Simulation summary

Q: What does r²SCAN give for Sr<sub>3</sub>Zr<sub>2</sub>NbO<sub>9</sub> [P-3m1] (remark: doubtful: the cell and its end members may not have kept one structure)?
A: The formation energy referenced to the Pm-3m phases of SrNbO<sub>3</sub> and SrZrO<sub>3</sub> is 21.37 meV atom⁻¹.

Task: estimate the MACE-MPA-0 (machine-learned potential) result for Sr<sub>2</sub>ZrNbO<sub>6</sub> [Fm-3m] (remark: doubtful: the cell and its end members may not have kept one structure).
Answer: formation energy referenced to the Pm-3m phases of SrNbO<sub>3</sub> and SrZrO<sub>3</sub> 16.43 meV atom⁻¹